DFT-r2SCAN gives a pair made of a native O interstitial and a native O interstitial in bixbyite indium oxide (Ia-3, #206) (charge 0) (remark: such values missed their lab check, which had only other elements) an initial-state ΔEB(In 3d), defective minus perfect crystal, for a single atom 2.1 Å from the defect centre (lower signed value of 2 site types there) of -0.11 eV, an In 3d BE shift vs. defect-free bulk in the initial-state approximation (single atom 2.1 Å from the defect centre, higher-valued of 2 environments at this distance) of 0.02 eV, an initial-state ΔEB(In 3d), defective minus perfect crystal, for a single atom 2.9 Å from the defect centre (lower signed value of 2 site types there) of -0.17 eV and an In 3d BE shift vs. defect-free bulk in the initial-state approximation (single atom 2.9 Å from the defect centre, higher-valued of 2 environments at this distance) of -0.09 eV.
DFT-r2SCAN gives a pair made of a missing In atom and a missing P atom in zinc blende indium phosphide (charge -2) (remark: such values missed their lab check, which had only other elements; one k-point can split like atoms by about 0.3 eV) a mean In 3d BE shift vs. defect-free bulk in the initial-state approximation (2 atoms 4.3 Å from the defect centre, higher-valued of 2 groups at this distance) of -0.59 eV and an initial-state In 3d core-level binding-energy shift relative to the perfect crystal, averaged over 3 atoms 5.1 Å from the defect center of -0.62 eV.